{"formula": "NaSi", "sg": "C2/c", "xc": "PBEsol", "min. Si–1NN distance [Å]": 2.387, "longest Si–neighbour distance in the first coordination sphere [Å]": 2.488}
{"formula": "SiSn", "sg": "Cm", "xc": "PBEsol", "min. Si–1NN distance [Å]": 2.448, "longest Si–neighbour distance in the first coordination sphere [Å]": 3.418}
{"formula": "Ge2Si2Ti3Zr", "sg": "Pm", "xc": "r2SCAN", "min. Si–1NN distance [Å]": 2.403, "longest Si–neighbour distance in the first coordination sphere [Å]": 2.827}
{"formula": "GeSi", "sg": "C2/c", "xc": "r2SCAN", "min. Si–1NN distance [Å]": 2.355, "longest Si–neighbour distance in the first coordination sphere [Å]": 2.401}
{"formula": "Ge4Si", "sg": "C2/m", "xc": "PBE", "min. Si–1NN distance [Å]": 2.378, "longest Si–neighbour distance in the first coordination sphere [Å]": 2.449}
{"formula": "CdIn2Mg2O8Si", "sg": "Cm", "xc": "r2SCAN", "min. Si–1NN distance [Å]": 1.655, "longest Si–neighbour distance in the first coordination sphere [Å]": 1.796}
{"formula": "GeN4SiSn", "sg": "Pm", "xc": "PBE", "min. Si–1NN distance [Å]": 1.717, "longest Si–neighbour distance in the first coordination sphere [Å]": 1.824}
{"formula": "Si7Sn9", "sg": "Cm", "xc": "PBEsol", "min. Si–1NN distance [Å]": 2.412, "longest Si–neighbour distance in the first coordination sphere [Å]": 2.640}
{"formula": "Ge3Ni3PtSi", "sg": "Pm", "xc": "PBEsol", "min. Si–1NN distance [Å]": 2.239, "longest Si–neighbour distance in the first coordination sphere [Å]": 2.432}
{"formula": "Si4TaW", "sg": "C2/m", "xc": "PBE", "min. Si–1NN distance [Å]": 2.640, "longest Si–neighbour distance in the first coordination sphere [Å]": 2.702}
{"formula": "GeO6Si2", "sg": "C2", "xc": "r2SCAN", "min. Si–1NN distance [Å]": 1.614, "longest Si–neighbour distance in the first coordination sphere [Å]": 1.624}
{"formula": "C4GeSi5", "sg": "Cm", "xc": "PBEsol", "min. Si–1NN distance [Å]": 1.886, "longest Si–neighbour distance in the first coordination sphere [Å]": 1.960}
{"formula": "SnSiO4", "sg": "P21", "xc": "PBEsol", "min. Si–1NN distance [Å]": 1.623, "longest Si–neighbour distance in the first coordination sphere [Å]": 1.649}
{"formula": "CSiTaW", "sg": "C2/m", "xc": "PBEsol", "min. Si–1NN distance [Å]": 2.472, "longest Si–neighbour distance in the first coordination sphere [Å]": 2.617}
{"formula": "GeO7Sc2Si", "sg": "Cm", "xc": "PBEsol", "min. Si–1NN distance [Å]": 1.609, "longest Si–neighbour distance in the first coordination sphere [Å]": 1.660}
{"formula": "HfTiSi2", "sg": "P21/m", "xc": "PBE", "min. Si–1NN distance [Å]": 2.423, "longest Si–neighbour distance in the first coordination sphere [Å]": 2.842}